First-principles data

Q: What does r2SCAN meta-GGA give for an O atom (bonded to 1 In and 3 Zn at 1.96 to 2.11 Å) in amorphous indium gallium zinc oxide with an atomic ratio of In:Ga:Zn = 1:1:4 (defect-free, quenched sample 6) (remark: such values missed their lab check; a learned potential made the glass)?
A: The quadrupole coupling C_Q of ¹⁷O is 3.16 MHz and the field-gradient asymmetry η is 0.62.

Q: What does r2SCAN meta-GGA give for an O atom (bonded to 2 In and 2 Zn; 3.68 Å from the defect) at interstitial H (charge -1; as a hydroxyl; nearest metals Zn at 2.2 Å, Zn at 2.4 Å, Zn at 2.5 Å, Zn at 2.5 Å and Zn at 2.6 Å) in In-Zn-O in the amorphous phase (In:Zn at. ratio 1:2) (remark: such values missed their lab check; a learned potential made the glass; it may ionize in a larger cell; metals trap two of the electrons, and in HSE06 such forms are almost never as stable as charge +1; includes a lasting rearrangement of the glass)?
A: The quadrupole coupling C_Q of ¹⁷O is -1.88 MHz and the field-gradient asymmetry η is 0.17.

Task: estimate the HSE06 on r²SCAN geometries result for an O atom (bonded to 3 Ga; 2.79 Å from the defect) at interstitial H (charge -1; as a hydroxyl; nearest metals Ga at 2.4 Å, Ga at 2.6 Å, Ga at 2.8 Å, Ga at 2.8 Å and Ga at 2.9 Å) in non-crystalline Ga2O3 (remark: such values missed their lab check; a learned potential made the glass; metals trap two of the electrons).
Answer: quadrupole coupling C_Q of ¹⁷O 6.42 MHz

Task: estimate the LAK on r²SCAN geometries result for an O atom (bonded to 1 Ga and 2 Zn; 3.58 Å from the defect) at interstitial H (charge -1; as H on metal; nearest metals Zn at 1.5 Å, Zn at 1.8 Å, Zn at 1.9 Å, Zn at 2.9 Å and Zn at 3.4 Å) in amorphous indium gallium zinc oxide with an atomic ratio of In:Ga:Zn = 2:1:3 (remark: such values missed their lab check; a learned potential made the glass; usually not the lowest form at this charge; includes a lasting rearrangement of the glass).
Answer: quadrupole coupling C_Q of ¹⁷O 3.80 MHz

Q: What does HSE06 on r²SCAN geometries give for an O atom (bonded to 1 In and 2 Ga at 1.90 to 2.08 Å) in In-Ga-O in the amorphous phase (In:Ga at. ratio 1:1) (defect-free, quenched sample 6) (remark: such values missed their lab check; a learned potential made the glass)?
A: The quadrupole coupling C_Q of ¹⁷O is 5.29 MHz.

Q: What does HSE06 on r²SCAN geometries give for an O atom (bonded to 3 Ga; 2.69 Å from the defect) at an O vacancy holding one H (charge +1; as H on metal; the missing O was bonded to 3 Ga; nearest metals Ga at 1.8 Å, Ga at 2.0 Å, Ga at 2.1 Å, Ga at 3.1 Å and Ga at 3.6 Å) in In-Ga-O in the amorphous phase (In:Ga at. ratio 1:5) (remark: such values missed their lab check; a learned potential made the glass; the sign means little, as η is near 1)?
A: The quadrupole coupling C_Q of ¹⁷O is 4.35 MHz.

Task: estimate the HSE06 on r²SCAN geometries result for an O atom (bonded to 3 Ga; 2.07 Å from the defect) at an O vacancy (charge 0; the missing O was bonded to 3 Ga; nearest metals Ga at 1.5 Å, Ga at 1.6 Å, Ga at 2.3 Å, Ga at 3.4 Å and Ga at 3.4 Å) in Ga-Zn-O in the amorphous phase (Ga:Zn at. ratio 5:1) (remark: such values missed their lab check; a learned potential made the glass).
Answer: quadrupole coupling C_Q of ¹⁷O 5.97 MHz

Q: What does HSE06 on r²SCAN geometries give for an O atom (bonded to 1 In and 3 Zn; 3.10 Å from the defect) at an O vacancy (charge 0; the missing O was bonded to 1 In and 2 Zn; nearest metals In at 1.3 Å, Zn at 1.7 Å, Zn at 2.7 Å, Zn at 2.8 Å and Zn at 3.2 Å) in amorphous indium gallium zinc oxide with an atomic ratio of In:Ga:Zn = 5:1:6 (remark: such values missed their lab check; a learned potential made the glass; includes a lasting rearrangement of the glass)?
A: The quadrupole coupling C_Q of ¹⁷O is -1.84 MHz.

Task: estimate the LAK on r²SCAN geometries result for an O atom (neighbours Ga at 1.88 Å (which has 4 O), Zn at 1.97 Å (4 O), In at 2.22 Å (5 O), In at 2.33 Å (5 O); 2.85 Å from the defect) at interstitial H (charge -1; as H on metal; nearest metals In at 1.8 Å, Zn at 2.7 Å, In at 2.9 Å, In at 3.3 Å and Ga at 3.3 Å) in amorphous In-Ga-Zn oxide (In:Ga:Zn = 10:1:1) (remark: such values missed their lab check; a learned potential made the glass; the structure isn't a minimum in HSE06; usually not the lowest form at this charge).
Answer: quadrupole coupling C_Q of ¹⁷O -2.56 MHz and field-gradient asymmetry η 0.23

Task: estimate the r2SCAN meta-GGA result for an O atom (bonded to 1 In and 2 Ga; to 1 In and 1 Ga without the defect; 2.64 Å from the defect) at interstitial H (charge -1; as H on metal; nearest metals Ga at 1.5 Å, Ga at 2.5 Å, Ga at 3.0 Å, Ga at 3.1 Å and Ga at 3.3 Å) in In-Ga-O in the amorphous phase (In:Ga at. ratio 1:2) (remark: such values missed their lab check; a learned potential made the glass; usually not the lowest form at this charge).
Answer: quadrupole coupling C_Q of ¹⁷O 5.49 MHz and field-gradient asymmetry η 0.23

Task: estimate the HSE06 on r²SCAN geometries result for an O atom (bonded to 1 Ga and 3 Zn; 2.83 Å from the defect) at interstitial H (charge -1; as H on metal; nearest metals Zn at 1.6 Å, Zn at 1.7 Å, Ga at 3.3 Å, Zn at 3.4 Å and Zn at 3.5 Å) in Ga-Zn-O in the amorphous phase (Ga:Zn at. ratio 1:5) (remark: such values missed their lab check; a learned potential made the glass; usually not the lowest form at this charge; includes a lasting rearrangement of the glass).
Answer: quadrupole coupling C_Q of ¹⁷O -3.02 MHz

Q: What does r2SCAN meta-GGA give for an O atom (bonded to 2 Ga and 1 Zn at 1.81 to 2.45 Å) in Ga-Zn-O in the amorphous phase (Ga:Zn at. ratio 2:1) (defect-free, quenched sample 6) (remark: such values missed their lab check; a learned potential made the glass)?
A: The quadrupole coupling C_Q of ¹⁷O is 4.37 MHz and the field-gradient asymmetry η is 0.74.

Task: estimate the LAK on r²SCAN geometries result for an O atom (bonded to 1 Ga and 3 Zn; 3.75 Å from the defect) at an O vacancy with one H 2.7 Å away (charge -1; as H on metal; the missing O was bonded to 1 In and 3 Zn; the metals nearest to the vacant site are In at 1.4 Å, Zn at 2.2 Å, Zn at 2.4 Å, Zn at 3.0 Å and In at 3.2 Å) in amorphous InGaZnO4 (remark: such values missed their lab check; a learned potential made the glass; metals trap two of the electrons, and in HSE06 such forms are almost never as stable as charge +1; includes a lasting rearrangement of the glass; the sign means little, as η is near 1).
Answer: quadrupole coupling C_Q of ¹⁷O 3.40 MHz

Task: estimate the r2SCAN meta-GGA result for an O atom (bonded to 2 Ga; 1.75 Å from the defect) at interstitial H (charge -1; as a hydroxyl; nearest metals Zn at 2.3 Å, Ga at 2.6 Å, In at 2.7 Å, In at 2.7 Å and In at 2.8 Å) in amorphous indium gallium zinc oxide with an atomic ratio of In:Ga:Zn = 1:2:1 (remark: such values missed their lab check; a learned potential made the glass; metals trap two of the electrons, and in HSE06 such forms are almost never as stable as charge +1; includes a lasting rearrangement of the glass).
Answer: quadrupole coupling C_Q of ¹⁷O 5.64 MHz and field-gradient asymmetry η 0.32

Q: What does HSE06 on r²SCAN geometries give for an O atom (bonded to 4 In at 2.13 to 2.29 Å) (the higher in coupling of 2 such) in non-crystalline In2O3 (defect-free, quenched sample 7) (remark: such values missed their lab check; a learned potential made the glass; the sign means little, as η is near 1)?
A: The quadrupole coupling C_Q of ¹⁷O is -2.12 MHz.

Task: estimate the LAK on r²SCAN geometries result for an O atom (bonded to 3 In and 1 Zn; 3.29 Å from the defect) at an O vacancy with one H 2.5 Å away (charge -1; as H on metal; the missing O was bonded to 4 In; the metals nearest to the vacant site are In at 1.9 Å, In at 2.0 Å, In at 2.0 Å, In at 2.4 Å and In at 3.7 Å) in amorphous indium gallium zinc oxide with an atomic ratio of In:Ga:Zn = 4:1:1 (remark: such values missed their lab check; a learned potential made the glass; the structure isn't a minimum in HSE06; it may ionize in a larger cell; metals trap two of the electrons, and in HSE06 such forms are almost never as stable as charge +1; includes a lasting rearrangement of the glass).
Answer: quadrupole coupling C_Q of ¹⁷O 2.89 MHz

Task: estimate the r2SCAN meta-GGA result for an O atom (bonded to 2 In and 1 Zn at 1.94 to 2.09 Å) in In-Zn-O in the amorphous phase (In:Zn at. ratio 2:1) (defect-free, quenched sample 5) (remark: such values missed their lab check; a learned potential made the glass; the sign means little, as η is near 1).
Answer: quadrupole coupling C_Q of ¹⁷O 4.26 MHz and field-gradient asymmetry η 1

Task: estimate the HSE06 on r²SCAN geometries result for an O atom (bonded to 1 In and 3 Zn; to 2 In and 2 Zn without the defect; 3.91 Å from the defect) at an O vacancy holding one H (charge -1; as H on metal; the missing O was bonded to 1 In and 3 Zn; nearest metals Zn at 1.7 Å, In at 1.8 Å, Zn at 2.2 Å, Zn at 2.5 Å and Zn at 3.5 Å) in amorphous indium gallium zinc oxide with an atomic ratio of In:Ga:Zn = 1:1:2 (remark: such values missed their lab check; a learned potential made the glass; it may ionize in a larger cell; metals trap two of the electrons, and in HSE06 such forms are almost never as stable as charge +1).
Answer: quadrupole coupling C_Q of ¹⁷O -2.47 MHz

Q: What does HSE06 on r²SCAN geometries give for an O atom (bonded to 2 In and 2 Zn; 3.63 Å from the defect) at interstitial H (charge +1; as a hydroxyl; nearest metals In at 2.6 Å, In at 2.7 Å, In at 2.8 Å, In at 2.9 Å and In at 3.1 Å) in amorphous In-Zn oxide (In:Zn = 5:1) (remark: such values missed their lab check; a learned potential made the glass)?
A: The quadrupole coupling C_Q of ¹⁷O is 2.24 MHz.

Task: estimate the LAK on r²SCAN geometries result for an O atom (bonded to 5 Zn; 3.41 Å from the defect) at an O vacancy with one H 2.3 Å away (charge -1; as H on metal; the missing O was bonded to 1 In and 4 Zn; the metals nearest to the vacant site are Zn at 1.5 Å, Zn at 1.7 Å, Zn at 2.0 Å, Zn at 2.4 Å and In at 2.4 Å) in In-Zn-O in the amorphous phase (In:Zn at. ratio 1:5) (remark: such values missed their lab check; a learned potential made the glass; it may ionize in a larger cell; metals trap two of the electrons, and in HSE06 such forms are almost never as stable as charge +1).
Answer: quadrupole coupling C_Q of ¹⁷O -0.86 MHz

Q: What does HSE06 on r²SCAN geometries give for an O atom (bonded to 2 Ga and 1 Zn; to 2 Ga without the defect; 3.86 Å from the defect) at interstitial H (charge -1; as a hydroxyl; nearest metals Zn at 2.3 Å, Zn at 2.4 Å, Ga at 2.5 Å, Ga at 2.6 Å and Zn at 2.7 Å) in amorphous In-Ga-Zn oxide (In:Ga:Zn = 2:3:1) (remark: such values missed their lab check; a learned potential made the glass; metals trap two of the electrons, and in HSE06 such forms are almost never as stable as charge +1)?
A: The quadrupole coupling C_Q of ¹⁷O is 5.24 MHz.

Task: estimate the r2SCAN meta-GGA result for an O atom (neighbours Ga at 1.90 Å (which has 4 O), Ga at 1.99 Å (5 O), In at 2.14 Å (6 O), In at 2.60 Å (5 O); 2.51 Å from the defect) at an O vacancy (charge 0; the missing O was bonded to 1 In and 2 Ga; nearest metals Ga at 1.3 Å, In at 1.9 Å, Ga at 2.0 Å, Zn at 3.3 Å and Ga at 3.4 Å) in amorphous In-Ga-Zn oxide (In:Ga:Zn = 1:4:1) (remark: such values missed their lab check; a learned potential made the glass).
Answer: quadrupole coupling C_Q of ¹⁷O 3.39 MHz and field-gradient asymmetry η 0.53

Q: What does r2SCAN meta-GGA give for an O atom (bonded to 2 In and 1 Ga; 3.38 Å from the defect) at interstitial H (charge +1; as a hydroxyl; nearest metals Ga at 2.4 Å, In at 2.6 Å, Ga at 2.8 Å, Ga at 2.9 Å and In at 3.0 Å) in In-Ga-O in the amorphous phase (In:Ga at. ratio 2:1) (remark: such values missed their lab check; a learned potential made the glass)?
A: The quadrupole coupling C_Q of ¹⁷O is 4.44 MHz and the field-gradient asymmetry η is 0.20.

Task: estimate the HSE06 on r²SCAN geometries result for an O atom (bonded to 3 Ga at 1.82 to 1.91 Å) in amorphous indium gallium zinc oxide with an atomic ratio of In:Ga:Zn = 1:3:2 (defect-free, quenched sample 8) (remark: such values missed their lab check; a learned potential made the glass).
Answer: quadrupole coupling C_Q of ¹⁷O 5.71 MHz

Task: estimate the HSE06 on r²SCAN geometries result for an O atom (bonded to 1 Ga and 2 Zn at 1.81 to 1.91 Å) in Ga-Zn-O in the amorphous phase (Ga:Zn at. ratio 1:1) (defect-free, quenched sample 8) (remark: such values missed their lab check; a learned potential made the glass).
Answer: quadrupole coupling C_Q of ¹⁷O 5.04 MHz

Task: estimate the HSE06 on r²SCAN geometries result for an O atom (bonded to 3 In and 1 Ga; to 3 In without the defect; 3.35 Å from the defect) at interstitial H (charge -1; as a hydroxyl; nearest metals In at 2.6 Å, In at 2.6 Å, In at 2.9 Å, In at 3.2 Å and In at 3.5 Å) in In-Ga-O in the amorphous phase (In:Ga at. ratio 3:1) (remark: such values missed their lab check; a learned potential made the glass; metals trap two of the electrons, and in HSE06 such forms are almost never as stable as charge +1).
Answer: quadrupole coupling C_Q of ¹⁷O 4.07 MHz

Q: What does LAK on r²SCAN geometries give for an O atom (neighbours Ga at 1.90 Å (which has 4 O), In at 2.08 Å (5 O), In at 2.19 Å (6 O); 2.47 Å from the defect) at interstitial H (charge -1; as H on metal; nearest metals Zn at 1.6 Å, Ga at 1.8 Å, In at 3.1 Å, In at 3.3 Å and In at 3.3 Å) in amorphous In-Ga-Zn oxide (In:Ga:Zn = 3:1:1) (remark: such values missed their lab check; a learned potential made the glass; usually not the lowest form at this charge)?
A: The quadrupole coupling C_Q of ¹⁷O is 4.54 MHz and the field-gradient asymmetry η is 0.52.

Task: estimate the HSE06 on r²SCAN geometries result for an O atom (bonded to 3 In and 1 Zn; 3.29 Å from the defect) at two interstitial H from a split H2 (charge 0; as one H on metal and a hydroxyl; the metals nearest to either H are Zn at 1.6 Å, Zn at 1.9 Å, Ga at 2.3 Å, Zn at 2.5 Å and In at 2.7 Å) in amorphous indium gallium zinc oxide with an atomic ratio of In:Ga:Zn = 3:1:2 (remark: such values missed their lab check; a learned potential made the glass; includes a lasting rearrangement of the glass).
Answer: quadrupole coupling C_Q of ¹⁷O -1.38 MHz

Q: What does HSE06 on r²SCAN geometries give for an O atom (bonded to 1 Ga and 3 Zn; to 1 Ga and 2 Zn without the defect; 3.74 Å from the defect) at interstitial H (charge +1; as a hydroxyl; nearest metals Ga at 2.4 Å, Zn at 2.5 Å, Zn at 2.6 Å, Zn at 2.8 Å and Ga at 2.9 Å) in Ga-Zn-O in the amorphous phase (Ga:Zn at. ratio 1:2) (remark: such values missed their lab check; a learned potential made the glass; includes a lasting rearrangement of the glass)?
A: The quadrupole coupling C_Q of ¹⁷O is -3.02 MHz.

Q: What does r2SCAN meta-GGA give for an O atom (bonded to 2 Ga and 1 Zn; 2.90 Å from the defect) at an O vacancy holding one H (charge +1; as H on metal; the missing O was bonded to 2 Ga and 1 Zn; nearest metals Ga at 1.8 Å, Ga at 1.8 Å, Zn at 2.6 Å, Zn at 3.2 Å and Ga at 3.4 Å) in amorphous indium gallium zinc oxide with an atomic ratio of In:Ga:Zn = 1:3:6 (remark: such values missed their lab check; a learned potential made the glass)?
A: The quadrupole coupling C_Q of ¹⁷O is 5.07 MHz and the field-gradient asymmetry η is 0.57.

Task: estimate the r2SCAN meta-GGA result for an O atom (bonded to 2 In and 2 Zn; 3.05 Å from the defect) at an O vacancy (charge +2; the missing O was bonded to 4 Zn; nearest metals Zn at 2.2 Å, Zn at 2.4 Å, Zn at 2.5 Å, Zn at 2.8 Å and Zn at 3.5 Å) in In-Zn-O in the amorphous phase (In:Zn at. ratio 1:3) (remark: such values missed their lab check; a learned potential made the glass).
Answer: quadrupole coupling C_Q of ¹⁷O 2.85 MHz and field-gradient asymmetry η 0.72

Q: What does LAK on r²SCAN geometries give for an O atom (bonded to 2 In and 2 Zn; 3.27 Å from the defect) at an O vacancy (charge +2; the missing O was bonded to 1 In and 3 Zn; nearest metals Zn at 2.2 Å, In at 2.2 Å, Zn at 2.3 Å, Zn at 2.3 Å and In at 2.8 Å) in amorphous indium gallium zinc oxide with an atomic ratio of In:Ga:Zn = 5:1:3 (remark: such values missed their lab check; a learned potential made the glass)?
A: The quadrupole coupling C_Q of ¹⁷O is -2.30 MHz.